Calculated properties

hybrid DFT (HSE06) run on cubic sodium monoxide (Na2O) (Pn-3m) finished: calculated band gap = 1.8 eV
DFT (PBEsol) run on rhombohedral Hf3Nb2C5 (R-3m), under 2.5 GPa pressure finished: calculated band gap = 0.0 eV
PBEsol+D3 run on PbSiCl6 (P312) finished: calculated band gap = 3.2 eV
HSE06@PBE run on tetragonal Rb2LiInCl6 (P4/mmm) finished: calculated band gap = 2.4 eV